According to PET-OMat-S (machine-learned potential), AsBi2Ni4P3Sb2 (P1, no. 1) has a bulk modulus B0 of 103 GPa. At the MACE-MPA-0 (machine-learned potential) level, GeLa3Pt3 (P-1, no. 2) shows a bulk modulus B0 of 78 GPa. According to PET-OMat-S (machine-learned potential), NiPtY (P-62m, no. 189) has a bulk modulus B0 of 128 GPa. According to PBEsol, BaBi5 (Immm, no. 71) (remark: doubtful: it relaxed to a cell whose proportions differ from the given one's by over 8%) has a bulk modulus B0 of 39 GPa. At the PET-OMat-S (machine-learned potential) level, AsBi2La8Sb3Te2 (P-1, no. 2) shows a bulk modulus B0 of 52 GPa. At the MACE-MPA-0 (machine-learned potential) level, MoNb4 (I4/m, no. 87) shows a bulk modulus B0 of 190 GPa. According to PET-OMat-S+D3(BJ) (machine-learned potential), chalcopyrite MgSiP2 (I-42d) has a bulk modulus B0 of 76 GPa. According to PET-OMAD-S (machine-learned potential), Br2Cl4Cs2Te (I4/mmm, no. 139) has a bulk modulus B0 of 10 GPa. According to rev-vdW-DF2, SSi2 (P21/m, no. 11) (remark: doubtful: it relaxed to a cell whose proportions differ from the given one's by over 8%) has a bulk modulus B0 of 39 GPa. According to LDA, CdPb5S6 (C2/m, no. 12) has a bulk modulus B0 of 67 GPa. At the PBEsol level, Ni3Zn2Zr (P-3m1, no. 164) shows a bulk modulus B0 of 162 GPa. At the MACE-MPA-0 (machine-learned potential) level, HfZrRuRh (F-43m) shows a bulk modulus B0 of 177 GPa. According to PBEsol, AuMg4PtRh2 (R-3m, no. 166) has a bulk modulus B0 of 124 GPa. At the SevenNet-0 (machine-learned potential) level, In5P4Sb (Cm) shows a bulk modulus B0 of 48 GPa. According to PBEsol, Bi4Sc5Se (I4/mmm, no. 139) has a bulk modulus B0 of 68 GPa. At the PET-MAD-S 1.6 (machine-learned potential) level, Ag4Al4CdIn3Sc4 (Immm, no. 71) shows a bulk modulus B0 of 76 GPa.